Task: estimate the DFT-PBE result for Pb at the Li position (Pb_Li) in LiB₄Ge (#47) (substitution level 1/4).
Answer: D(E) averaged from about 0.4 eV below to about 0.4 eV above E_F 0.259 states/eV per atom

Q: What does DFT-PBEsol give for In at the Si position (In_Si) in FeB-type LaSi (#62) (In doping level: 25%)?
A: The D(E) averaged from about 0.4 eV below to about 0.4 eV above E_F is 0.859 states/eV per atom.

Q: What does DFT (LDA) give for Al₄ZnPd (#97)?
A: The D(E) averaged from about 0.4 eV below to about 0.4 eV above E_F is 0.346 states/eV per atom.

Q: What does DFT-PBEsol give for Cu substituting for Si (site 1 of 5) in Co2Ni2Si7Ge (Fmm2) (1 in 14)?
A: The D(E) averaged from about 0.4 eV below to about 0.4 eV above E_F is 0.317 states/eV per atom.

Task: estimate the DFT (LDA) result for Ta₃B₂ (#127).
Answer: D(E) averaged from about 0.4 eV below to about 0.4 eV above E_F 0.290 states/eV per atom

Task: estimate the LDA (VWN) result for Sn at the In position (Sn_In) in ordered NiAl₀.₇₅In₀.₂₅ (#229) (substitution level 1/4).
Answer: D(E) averaged from about 0.4 eV below to about 0.4 eV above E_F 0.443 states/eV per atom

Q: What does rev-vdW-DF2 give for WMoGeSi3 (P4mm) (under +2% of biaxial strain in the (001) plane)?
A: The D(E) averaged from about 0.4 eV below to about 0.4 eV above E_F is 0.174 states/eV per atom.

Task: estimate the DFT-PBEsol result for Zn at the Si position (Zn_Si) in Zr₂Si (#140) (substitution level 1/8).
Answer: D(E) averaged from about 0.4 eV below to about 0.4 eV above E_F 0.678 states/eV per atom

Task: estimate the DFT-PBE result for Al₆WTi (#123).
Answer: D(E) averaged from about 0.4 eV below to about 0.4 eV above E_F 0.354 states/eV per atom

Q: What does DFT-PBE give for Ag₄MgLi₃ (#229) (remark: doubtful)?
A: The D(E) averaged from about 0.4 eV below to about 0.4 eV above E_F is 0.314 states/eV per atom.

Q: What does DFT (LDA) give for Sc at the Ti position (Sc_Ti) (site 1 of 2) in ordered TiSi₀.₇₅Ge₀.₂₅ (#65) (Sc doping level: 25%)?
A: The D(E) averaged from about 0.4 eV below to about 0.4 eV above E_F is 0.666 states/eV per atom.

Task: estimate the DFT-PBEsol result for Zn at the Ag position (Zn_Ag) (site 1 of 3) in Sn₂Ag₃Li₃ (#47) (Zn doping level: 8.33%).
Answer: D(E) averaged from about 0.4 eV below to about 0.4 eV above E_F 0.308 states/eV per atom

Task: estimate the DFT-PBE result for Au₂MgSiO₄ (#164) (remark: doubtful: the average over energy may be far from the value at the Fermi level itself, and can even change the other way).
Answer: D(E) averaged from about 0.4 eV below to about 0.4 eV above E_F 0.533 states/eV per atom

Task: estimate the DFT-r2SCAN result for WHfO₄ (#7).
Answer: D(E) averaged from about 0.4 eV below to about 0.4 eV above E_F 0.342 states/eV per atom

Task: estimate the SCAN result for In substituting for Al (next to 2 Ag and 10 Al) in AgAl5 (C2/m) (1 in 30).
Answer: D(E) averaged from about 0.4 eV below to about 0.4 eV above E_F 0.345 states/eV per atom

Q: What does LDA (VWN) give for TaWS3Te (P3m1)?
A: The D(E) averaged from about 0.4 eV below to about 0.4 eV above E_F is 0.391 states/eV per atom.

Task: estimate the PBE+D3(BJ) result for Cl substituting for Se in β-AuSe (C2/m) (1 in 18).
Answer: D(E) averaged from about 0.4 eV below to about 0.4 eV above E_F 0.217 states/eV per atom

Task: estimate the DFT-PBE result for Te (Pm-3m).
Answer: D(E) averaged from about 0.4 eV below to about 0.4 eV above E_F 0.604 states/eV per atom

Q: What does DFT-PBE give for TaW2Mo2N5 (P-6m2)?
A: The D(E) averaged from about 0.4 eV below to about 0.4 eV above E_F is 0.503 states/eV per atom, the shear modulus (VRH average) is 168.7 GPa, the Hill-averaged Young's modulus is 436.1 GPa, the C11 is 612.3 GPa, the C12 is 179.7 GPa and the C13 is 221.6 GPa.

Task: estimate the DFT-PBEsol result for a neutral Si monovacancy (V_Si) (next to 3 Pd, 2 Pt, 5 Si and 3 Ti) in Pd₃Pt₂Ti₃Si₈ (#6) (supercell size: 32 atoms).
Answer: D(E) averaged from about 0.4 eV below to about 0.4 eV above E_F 0.504 states/eV per atom

Q: What does PBEsol+D3(BJ)-ATM give for a neutral N monovacancy (V_N) in rock-salt ZrN (#225) (supercell size: 32 atoms)?
A: The D(E) averaged from about 0.4 eV below to about 0.4 eV above E_F is 0.344 states/eV per atom.

Task: estimate the DFT-PBEsol result for a free-standing 2D crystal of WTa₃S₈ (remark: doubtful).
Answer: D(E) averaged from about 0.4 eV below to about 0.4 eV above E_F 0.505 states/eV per atom

Task: estimate the DFT-r2SCAN result for SnPd₂Li (#225).
Answer: D(E) averaged from about 0.4 eV below to about 0.4 eV above E_F 0.383 states/eV per atom

Q: What does DFT-PBE give for MgLaGa (P31m)?
A: The D(E) averaged from about 0.4 eV below to about 0.4 eV above E_F is 0.529 states/eV per atom.